Calculated properties

Within HSE06 on r²SCAN+rVV10 geometries, polar orthorhombic HfO2 (space group 29) with cation-site Tb at 12.5% and compensating O vacancies on 3.12% of the O sublattice (zero stress, single Hf28Tb4O62 SQS, lowest-energy unconstrained switching path found, 32 f.u. reversed) (remark: 4f levels left out) is found to have a computed band gap (at the transition state) of 5.59 eV.
Within r²SCAN+rVV10, individual Cs atom on a free-standing 1H-WS2 membrane with a hole of one W atom and the six S atoms bonded to it (landing site, 74 atoms in the sheet supercell) is found to have a HOMO energy relative to the vacuum level on the atom's side of -5.01 eV and an energy of the lowest unoccupied state referenced to the atom-side vacuum level of -4.75 eV.
Within r²SCAN+rVV10, the reaction Br* + H* → HBr(g) (recombinative desorption) at two top atoms that face each other across a trough (Si-Br and Ge-H) on otherwise hydrogen-terminated Si(110) surface (computational cell spanning 1.25 nm^2) (remark: not checked against measurements) is found to have an E(separated products) − E(initial state) of 2.90 eV.
The reaction Si-N + H2S → Si-SH + H-N of one molecule with one Si-N bond in amorphous SiOCN containing 11 atomic percent hydrogen (modeled as Si40O40N18C10H14) (one representative bond, length 1.81 Å, reacting Si center with 2 O and 2 N neighbors, departing N with 3 Si at 106° and 127° relative to the bond) was studied in PBE0-D3(BJ) on r²SCAN+rVV10 geometries (remark: the glass is a bond-switching model), where its computed gamma-point energy gap of the simulation cell before exposure to the molecule equals 6.67 eV, its computed Γ–Γ gap of the periodic cell at the reactant-complex geometry equals 6.41 eV, its computed transition-state band gap at Γ equals 5.37 eV and its computed Γ-point electronic gap of the cell in the reaction's final state equals 6.44 eV.
Within DFT-HSE06, the Al_Hf-Y_Hf complex in monoclinic hafnium dioxide [P21/c] (charge -1, spin 1/2, about C1 symmetry, nucleus: Hf with 7 O at 2.02 to 2.31 Å, 2.14 Å from the atom with the most spin) (remark: this charge is never the stable one; the isotropic part lacks core polarization) is found to have an A_iso(¹⁷⁷Hf) of -23.7 MHz and a ¹⁷⁷Hf anisotropic hyperfine parameter b (A∥ = a + 2b) of 0.88 MHz.
Within rev-vdW-DF2, an ordered monolayer of the carboxylic acid C11H5F17O2 (R-COOH → RCOO* + ½ H2, R = 1H,1H,2H,2H-perfluorodecyl) on unmodified iridium (111) (remark: not checked against measurements; a thicker slab probably binds a little more strongly; a small difference, which magnifies errors) is found to have a grafting energy per additional molecule between grafting densities of 2.24 and 2.62 nm⁻² (negative = favourable) of -2.0 eV and a grafting energy per additional molecule between grafting densities of 2.62 and 3.14 nm⁻² (negative = favourable) of -1.4 eV.
An O atom (bonded to 3 In and 1 Ga; 2.96 Å from the defect) at interstitial H (charge -1; as a hydroxyl; nearest metals Ga at 2.5 Å, Ga at 2.5 Å, Ga at 2.5 Å, Ga at 2.6 Å and In at 2.8 Å) in amorphous InGaO_x (In/Ga = 1/2) was studied in HSE06 on r²SCAN geometries (remark: such values missed their lab check; a learned potential made the glass; metals trap two of the electrons, and in HSE06 such forms are almost never as stable as charge +1; includes a lasting rearrangement of the glass), where its ¹⁷O C_Q equals -4.02 MHz.
An O atom (bonded to 1 H at 1.03 Å and 3 In at 2.15 to 2.22 Å; bonded to the added H; 5.0 Å into the amorphous In2O3 from the interface) at N on O's site with added H (charge +6; 4.6 Å into the amorphous In2O3 from the interface) in a stack of amorphous HfO2/amorphous In2O3 heterostructure was studied in HSE06 ΔSCF (remark: atoms' shifts narrowly missed their lab check; one small model of the interface; includes a wider rearrangement of the stack; an unsure alignment; atoms move off their sites), where its O 1s chemical shift from the average binding energy in the bulk-like region of the amorphous In2O3 in the absence of the defect equals 1.16 eV.
Within r²SCAN on r²SCAN+rVV10 geometries, an isolated TiO2(101) slab of 6 cation layers cleaved from bulk anatase (I41/amd) (2x1 cell, bare film, Ge-doped at 1 Ti sites, cell area 39 Å², dopants in the central layers) (remark: not checked against measurements) is found to have a solution energy (taking up rutile GeO2 and giving off rutile TiO2) of 0.353 eV per Ge and a vacuum-level step change abs(ΔE_vac(doped) − ΔE_vac(undoped)) of 0.02 eV.
Within PBEsol (partly with r²SCAN force constants) + T-matrix, Sb on Mg's site in MgO [Fm-3m] (charge +1) (remark: not checked against measurements; the defect's scattering is probably a little low; a charged defect's resonance can depend on the cell's size) is found to have a lowest phonon scattering resonance frequency (sharp or broad) from phase-shift analysis of 4.1 THz.
The band of the bend of OH bonded to Si (mixed with the wag of CH2 bonded to C and N; the higher in wavenumber of 2 such; one mode per cell) at the reacting site after the step O-H* + SiMe3(NC4H8) → O-SiMe2(NC4H8)* + CH4 on α-cristobalite SiO2(101) with 4.9 single silanols per nm² (1.6 nm² cell) was studied in r²SCAN+rVV10 (remark: not checked against measurements; the product may have lower forms), where its infrared intensity per cell for polarization perpendicular to the surface equals 22 km/mol.
wurtzite AlN with B on 4.17% of the cation sites and Y on 4.17% of the cation sites (stress-free, one quasi-random Al44B2Y2N48 cell, lowest unconstrained path found for polarization reversal in 48 formula units) was studied in DFT-PBEsol (remark: not checked against measurements), where its switching barrier Eb equals 75.7 meV per formula unit.